r²SCAN run on amorphous In-Ga-Zn oxide (In:Ga:Zn = 1:3:6), Zn atom (bonded to 3 O; to 4 O without the defect; 2.40 Å from the defect) at an O vacancy (charge 0; the missing O was bonded to 2 Ga and 1 Zn; nearest metals Ga at 1.5 Å, Ga at 1.6 Å, Zn at 2.4 Å, Ga at 3.3 Å and Zn at 3.5 Å) (remark: such values missed their lab check; a learned potential made the glass) finished: ⁶⁷Zn NMR quadrupolar coupling parameter C_Q = 54.6 MHz, EFG tensor asymmetry = 0.44